Computed values

At the r²SCAN+DMFT at 600 K with no U on the anions level, murdochite-type Ni6MnO8 (Fm-3m) (double counting: following, bands: r2scan, kelvin: 600) shows a magnetic-ion character at the poorer band edge in DMFT, set to 0 if gapless or if a wide band determines the gap of 2 %.
According to AFQMC on cohesion (against r²SCAN+rVV10), CuGaSeS (I2_12_12_1) has an AFQMC correction to E_coh of -0.13 eV/atom.
At the spin-polarised G0W0@HSE06 level, Ca2V3O8 (C2/m) shows a separation between the conduction band edge and the lowest unoccupied d level in G₀W₀ starting from HSE06 of 0.00 eV.
According to DFT-r2SCAN, the (010) surface of Cs2AgF4 (Cmce) has a surface energy σ of 0.23 J/m².
At the r²SCAN+U level, TmCoO3 (Pnma) (remark: 4f moments left out) shows a magnetic moment of 0.00 μ_B/atom.
In the lab, ZnGeP2 (I-42d) shows a density of 4.17 g/cm³ (chalcopyrite). At the DFT-r2SCAN level, chalcopyrite-type zinc germanium phosphide shows a crystallographic density D_x of 4.17 g cm⁻³, a formation energy with respect to competing phases of -42 meV per atom and a cohesive energy E_c of 3.32 eV/atom.
At the r²SCAN+U level, K2Ni3F8 (P21/c) shows a V/N of 14.0 Å^3/atom.
At the DFT-r2SCAN level, a (100) slab of dicalcium ruthenate (P2_1/c) shows a surface energy σ of 0.93 J/m².